Simulation summary

r2SCAN meta-GGA run on alpha-silver antimony disulfide [C2/c], at 300 K finished: phonon frequency below which 50% of the heat is carried for a grain size of 100 nm = 26 cm⁻¹, phonon frequency below which 90% of the heat is carried for a grain size of 100 nm = 103 cm⁻¹
r2SCAN meta-GGA run on KY(NH2)4 [C2/c] (remark: has imaginary modes) finished: electronic contribution to the dielectric constant = 2.76, real part of the refractive index = 1.66, birefringence Δn = 0.059, below-gap reflectance = 0.062, electronic polarizability α_e = 13.5 Å³ per formula unit, largest ω_LO among the polar modes = 3502 cm⁻¹